GGA-PBEsol predicts that the (061) surface plane of scandium germanide (ScGe2) (Cmcm, No. 63) has a surface energy of 1.2 J/m^2.